Simulation summary

Si-terminated fluorite NiSi2(111) under a thin melt-quenched SiO2 layer, layer of 40 atoms per nm², mean of 2 samples, cut with its top layer 0.78 Å above the next (Ni) layer, 151 Å² surface cell | DFT (r2SCAN) (remark: a learned potential made the layer) | average interfacial Ni-Si bond length (added atoms to substrate): 2.49 Å | average interfacial Si-O bond length (added atoms to substrate): 1.71 Å | mean silicon–silicon bond length between added atoms and the underlying surface: 2.47 Å